- Au<sub>7</sub>Cu<sub>2</sub> in P-62m: BEEF-vdW density of states within about 0.2 eV of the Fermi level 0.271 states/eV per atom